| Compound | System | Method | Total Bader charge of the atoms originally in the adsorbate [e] | Adsorption-induced vacuum level shift [eV] |
|---|---|---|---|---|
| HCl adsorbed on the clean GaN(10-10) surface | coverage 1.01 per nm², reacted: split into Cl (on Ga) and H (on N), 1 Cl-H bond opened | r²SCAN+rVV10 | -0.26 | 0.46 |